| Formula | Space group | Theory | Remark | Mean electron effective mass [electron masses] |
|---|---|---|---|---|
| Zn$_{5}$MgS$_{2}$Se$_{2}$Te$_{2}$ | P1, No. 1 | PBEsol | - | 0.12 |
| Zn$_{3}$Hg$_{2}$S$_{2}$Te$_{3}$ | Imm2, No. 44 | HSE12+SOC | - | 0.10 |
| MgBeHg2S4 | I-42m | r2SCAN | - | 0.18 |
| Al3ScO6 | R-3 | mTASK | doubtful | 2.21 |
| Zn$_{2}$Hg$_{4}$SeTe$_{5}$ | Cm, No. 8 | HISS | - | 0.06 |
| lithium cadmium indium telluride LiCd$_{2}$InTe$_{4}$ | I$\bar{4}$2m, No. 121 | AM05 | - | 0.12 |
| TaCsOI$_{3}$Br | P1, No. 1 | HSE06+D3(BJ) | - | 1.10 |
| barium cadmium tungsten oxide BaCdW$_{2}$O$_{8}$ | I$\bar{4}$m2, No. 119 | r2SCAN | - | 1.04 |
| Al$_{4}$As$_{3}$Sb | R3m, No. 160 | mBJ | - | 0.37 |
| titanium tin platinum selenide TiSnPtSe$_{6}$ | P312, No. 149 | r²SCAN+rVV10 | doubtful | 1.10 |
| CaAg2Se2 | P-3m1 | r²SCAN+SOC | - | 0.14 |
| Hg$_{2}$Be$_{2}$Se$_{3}$Te | R3m, No. 160 | HSE06 | doubtful: the gap is so narrow that the bands may be inverted | 0.06 |
| calcium zirconium hydride CaZrH$_{6}$ | Fm$\bar{3}$m, No. 225 | r2SCAN | - | 1.25 |
| In$_{2}$Zn$_{2}$Ag$_{2}$TeSe$_{5}$ | P1, No. 1 | HISS | - | 0.13 |
| Sn$_{3}$Se$_{2}$I$_{2}$ | C2/m, No. 12 | SCAN+rVV10 | - | 0.30 |
| vanadium rhodium germanide VRhGe | F$\bar{4}$3m, No. 216 | LDA | doubtful: the gap is so narrow that the bands may be inverted | 0.30 |
| In$_{4}$ZnAs$_{4}$S | R3m, No. 160 | r²SCAN+rVV10 | doubtful: the gap is so narrow that the bands may be inverted | 0.03 |
| PtPb$_{3}$S$_{7}$Te | R3m, No. 160 | r2SCAN | - | 0.68 |
| B$_{4}$PAsSb$_{2}$ | R3m, No. 160 | LDA | - | 0.32 |
| V$_{2}$Au$_{2}$MgBaO$_{8}$ | P$\bar{3}$, No. 147 | PBEsol | - | 0.82 |
| silver thallium bismuth oxide Ag$_{3}$TlBi$_{2}$O$_{6}$ | C2/m, No. 12 | HSE06 | - | 0.74 |
| Al$_{4}$InP$_{4}$Sb | R3m, No. 160 | optB88-vdW | - | 0.37 |
| yttrium molybdenum nitride YMoN$_{3}$ | Cmcm, No. 63 | r²SCAN+SOC | - | 0.86 |
| strontium calcium cadmium oxide SrCa$_{3}$Cd$_{2}$O$_{6}$ | C2, No. 5 | r2SCAN | - | 0.34 |